Simulation summary

| Compound | System | Method | Remark | C_Q(¹⁷O) [MHz] |
|---|---|---|---|---|
| a-InGaZnO4 obtained at a quenching rate of 270 K ps⁻¹ | O atom (bonded to 2 In, 1 Ga and 1 Zn at 2.00 to 2.45 Å), sample 8, generated by quenching, no defect introduced | LAK on r2SCAN geometries | such values missed their lab check; a learned potential made the glass | 2.56 |